Computed values

formula, symmetry, system, experiment, functional, remark, magnetic moment per atom [μB/atom]
Cr1 Na6 S4, P63mc, ferromagnetic configuration, -, hybrid DFT (HSE06), -, 0.36
Co4 Ga1 Ni3, I4/mmm, -, -, DFT (r2SCAN), -, 1.09
Co1 Cr1 La2 O6, R-3, -, -, BEEF-vdW, -, 0.30
Mn5 Sn6, Immm, -, -, DFT (r2SCAN), not the ground state; doubtful: it relaxed to a cell whose proportions differ from the given one's by over 8%, 1.83
L12 VPd3, -, spin arrangement: tetrahedral, -, DFT-PBEsol, -, 0.00
Ga4 Mn3 Pd1 Y2, P-4m2, -, -, AM05, -, 0.99
MnCo3Pd, Imm2, -, -, DFT (LDA), doubtful, 0.49
Cs1 Ni1 O2, Cmcm, ferromagnetic configuration, -, SCAN, -, 0.25
Ba1 Cr1 S2, P4/nmm, magnetic configuration: parallel, -, AM05, -, 0.99
Ca2 Mn1 O6 Sb1, C2/m, [001]–[010] shear strain: +1.2%, -, DFT (LDA), not the ground state, 0.40
corundum-type V2O3, R-3c, -, -, LAK, -, 0.80
Al1 Co2 Ti1, P4/mmm, in the unit cell of TiRu2Al, unstrained Al1 Co2 Ti1 (Heusler): saturation moment per atom 0.185 μB, BLYP, -, 0.27
Fe3 Mn1, Pmma, -, -, hybrid DFT (HSE06), -, 2.93
Ba1 Mn4 O6 Sr1, C2/m, -, -, DFT-PBEsol, -, 1.46
Hf1 S8 Ta2 V1, P2/m, -, -, DFT (LDA), -, 0.12
TlMnF3, Pm-3m, "+2% uniaxial strain along [001], other dimensions held", -, mBJ, -, 0.00
Ti3VCrN5, R3m, +1% biaxial strain in the (0001) plane, -, DFT-PBEsol, -, 0.20
URh2Ge2, I4/mmm, +0.8% uniaxial strain along [100], -, hybrid DFT (HSE06), -, 0.00
Rh3Cu2Ag2, Cmcm, -, -, r2SCAN+D3(BJ)-ATM, -, 0.07
AuCu3-type TmIn3, -, -, -, DFT (r2SCAN), -, 0.36
β-RbCrCl3, C2/m, -, -, mBJ, -, 0.80
Bi1 Ga2 Mn1 O8, Cmmm, in the unit cell of MnGa2SbO8, -, DFT (LDA), -, 0.16
Fe1 Mn6 Pt2, C2/m, in the unit cell of FePt2Ni6, -, DFT (r2SCAN), -, 2.40
Au5 Mn1, Pmmn, -, -, DFT (LDA), -, 0.70
CrPtPdNi, P2/m, +0.8% biaxial strain in the (010) plane, -, DFT-PBEsol, -, 0.00
BaMn2As2 (barium manganese arsenide), I4/mmm, under biaxial strain of +2% in the (100) plane, -, DFT-PBEsol, -, 0.00
Mn1 Ni7, Fm-3m, under 16 GPa pressure, -, DFT (r2SCAN), -, 1.01
Gd1 N1 Sc2 Zn1, P4/mmm, under 10 GPa pressure, -, LDA (VWN), -, 1.47
Ni7 Re1, Fm-3m, -, -, DFT (r2SCAN), -, 0.42
MnFeCo4Ga2, R-3m, R-3m order with 50% unlike pairs, -, BEEF-vdW, -, 1.17
Ag1 Ni7, Fm-3m, -, -, HSE12, "doubtful: the run may have ended in a false, metastable or unconverged electronic or spin state", 0.66
F6 Mo1 Sb1, P-3, -, -, TASK, not the ground state, 0.37